Calculated properties

vdW-DF3-opt2 gives hexagonal AlCu3 [P63/mmc] (remark: doubtful: it includes the strain energy of another functional's geometry) a structural energy difference relative to the Fm-3m form of -21.94 meV per atom.